Computed values

[PBEsol] Cl solute atom at the [11̄0]-axis Σ11 symmetric tilt CSL boundary on the (113) plane of fcc Cu, one impurity atom per 0.85 nm² (remark: only its sign in r2SCAN was checked against measurements): solute-induced change in the work of separation per solute atom in the Rice-Wang model, solute staying where cleavage leaves it (negative = embrittling) = -3.09 eV
[PBEsol] chlorine at the Σ9 (221)[11̄0] symmetric tilt grain boundary in bcc molybdenum, one impurity atom per 0.89 nm² (remark: only its sign in r2SCAN was checked against measurements): Δ(2γ_int) per solute atom in the Rice-Wang model, solute at its most stable site on either fracture surface (negative = embrittling) = -3.89 eV